We ran rigid-ion Morse (force field) on Ca3ZnO4 (space group #65) and found that its frequency of the lowest Γ-point optical mode (negative values denote imaginary frequencies) is -75.55 cm-1.
When vacancy-ordered double perovskite Cs2ZrBr6 is calculated with PBEsol, the frequency of the lowest Γ-point optical mode (negative values denote imaginary frequencies) is 28.18 cm-1, the mean high-frequency relative permittivity is 3.637, the directionally averaged long-wavelength refractive index is 1.907 and the optical birefringence (extraordinary minus ordinary) is 0.000.
When Zr4CuGa (space group #97) is calculated with PBEsol, the frequency of the lowest Γ-point optical mode (negative values denote imaginary frequencies) is 91.27 cm-1, the ab-plane electron-phonon resistivity at 300 K is 115.6 uOhm cm, the 300 K lattice-scattering resistivity along c is 72.47 uOhm cm, the electron-phonon coupling parameter is 0.607 and the conduction-electron mean free path at 300 K is 2.323 nm.
We ran PET-OMAD-S (machine-learned potential) on Sc6AlGaSi4 (space group C2/m) (-0.8% biaxial strain in the (001) plane) and found that its frequency of the lowest Γ-point optical mode (negative values denote imaginary frequencies) is 105.5 cm-1.